Computed values

DFT (LDA) predicts that a HfTiN₂(110) slab (P4/mmm) (4.3 Å film) has a DOS within ~0.2 eV of E_F of 0.512 states/eV per atom. DFT (LDA) predicts that a tetragonal zirconium oxysulfide(100) slab (P4/nmm) (19.9 Å film) has a calculated minimum direct band gap of 0.998 eV. DFT-PBE predicts that a NbW₃C₄(100) slab (Imm2) (5.9 Å film) has a DOS within ~0.2 eV of E_F of 0.604 states/eV per atom. DFT-PBE predicts that Ir₃Pt (Cmmm) has a DOS within ~0.4 eV of E_F of 1.234 states/eV per atom. rev-vdW-DF2 gives a 2D slab of Mo₃ReS₅Te₃ (Cm) (1 layer) a DOS within ~0.2 eV of E_F of 0.446 states/eV per atom. DFT (r2SCAN) gives S substituting for N (site 3 of 5) in Ga3Al3N5P (P3m1) (1 in 15) a lattice parameter a of 3.295 angstrom, a unit-cell parameter c of 16.26 angstrom, an average distance from the impurity site to the 4 nearest atoms of 2.322 angstrom and a relative change in mean atomic volume of 4.151 %. DFT-PBE gives a B82-Zr₂Al(11-20) slab (7.3 Å film) a workfunction of 3.76 eV. DFT-PBE predicts that a (110) film of LiPd2Sn (about 9 Å thick, with Zn for the outermost Sn) has an avg. NN distance r_NN of 2.624 angstrom, a vertical height h between the lowest and highest atoms of 6.965 angstrom and a nearest-neighbour distance from a substitution site to the rest of the slab of 2.636 angstrom. DFT-PBEsol predicts that a neutral tantalum interstitial in TaSi₅Ge₆ (P-4m2) (24-atom cell) has a largest displacement magnitude among host-lattice atoms of 0.195 angstrom. r²SCAN+rVV10 gives a TaSiAs(100) slab (P4/nmm) (5.2 Å film) (remark: doubtful: it includes the strain energy of another functional's geometry) a γ_surf of 2.36 J/m². PW91 gives a MoRuN₂(11-20) slab (P6₃/mmc) (4.3 Å film) a workfunction of 4.22 eV. CHGNet 0.3.0 (machine-learned potential) gives Hf2VRh (P4/mmm) an average volume per atom of 17.6 Å3/atom. DFT (r2SCAN) predicts that a 2D slab of Bi₃SbSe₃Te₃ (remark: doubtful: it includes the strain energy of another functional's geometry) has an enthalpy of formation of -0.27 eV atom⁻¹. DFT-PBEsol predicts that a neutral yttrium monovacancy in YRu₂Si₂ (I4/mmm) (25-atom cell) has a DOS within ~0.4 eV of E_F of 0.522 states/eV per atom. DFT-PBE predicts that a sheet of SbVTe2Se2 (remark: doubtful: it includes the strain energy of another functional's geometry) has a mixing enthalpy ΔH_mix with respect to SbVSe₄ and SbVTe₄ in the same 2D structure of 1.240 meV/atom. RPBE predicts that a thin (100)-oriented layer of TiIrO₄ (about 10 Å thick ({110} on the underlying tetragonal axes), with Se for the outermost O) has a workfunction of 5.67 eV. DFT-PBEsol gives nickel replacing zinc (site 1 of 2) in MgCdZn₂O₄ (P3m1) (1 in 8) (remark: doubtful) a calculated width of the largest electronic gap close to E_F of 0.366 eV. hybrid DFT (HSE06) predicts that the (010) surface of In2GaSb3 (Imm2) (6.8 Å film) has an E_vac − E_VBM of 4.86 eV. DFT-PBEsol gives HfTaC₂ (P4/mmm) a lattice parameter a of 3.198 angstrom, a unit-cell parameter c of 4.501 angstrom, a theoretical density of 13.83 g/cm^3, an avg. NN distance r_NN of 2.251 angstrom and a shortest interatomic distance d_min of 2.251 angstrom. In experiments on Ta0.5Hf0.5C (alloy, rock salt, Fm-3m), the density is 13.6 g/cm³ (X-ray diffraction). HSE06@PBE predicts that WMoSeTe₃ (Pm) has a calculated energy band gap of 1.14 eV. DFT (LDA) gives a 2D slab of 1T-chromium ditelluride (4 layers) a net magnetization of 0.81 μB/atom. hybrid DFT (HSE06) predicts that SnGe₂SeTe₂ (P3m1) has a calculated minimum direct band gap of 0.787 eV. DFT-PBE predicts that a neutral platinum-on-tellurium antisite defect in PtSeTe (P3m1) (27-atom cell, from the pure elements) (remark: doubtful: it includes the strain energy of another functional's geometry) has an E_f of 0.81 eV. MACE-MPA-0 (machine-learned potential) gives a Mg₂SSe(11-20) slab (R3m) (10.3 Å film) a γ_surf of 0.49 J/m². DFT-PBEsol gives a NiAl₂(11-20) slab (P-3m1) (5.6 Å film) a DOS within ~0.2 eV of E_F of 0.614 states/eV per atom. DFT-PBEsol predicts that a neutral gallium monovacancy (site 1 of 2) in InGa₂AlO₆ (R3) (40-atom cell) has a calculated width of the largest electronic gap close to E_F of 2.620 eV and a calculated gap between the highest occupied and lowest unoccupied levels of 0.000 eV. HSE06@PBE predicts that Mg₃ZnSeS₃ (Cm) has a calculated energy band gap of 3.65 eV. DFT-PBE gives the (010) surface of Cd2HgSeTe2 (Imm2) (9.2 Å film) a γ_surf of 0.16 J/m². r²SCAN+D3(BJ)+SOC gives ZrSnSe₄ (P2/m) (remark: doubtful: it includes the strain energy of another functional's geometry) an enthalpy of formation of -0.94 eV atom⁻¹. DFT-PBEsol gives PbCaTi₂O₆ (Pmm2) a lattice parameter a of 3.763 angstrom, a b-axis length of 7.597 angstrom and a unit-cell parameter c of 4.394 angstrom. DFT-PBEsol predicts that a Pd₅PtGe₃(010) slab (Amm2) (11.5 Å film) has an avg. NN distance r_NN of 2.474 angstrom, an extent of the slab's atomic coordinates along the surface normal of 9.840 angstrom and a shortest interatomic distance d_min of 2.403 angstrom. PET-OMAD-S (machine-learned potential) predicts that a ScInGaN₃(100) slab (P2₁/m) (16.7 Å film) has a γ_surf of 2.53 J/m².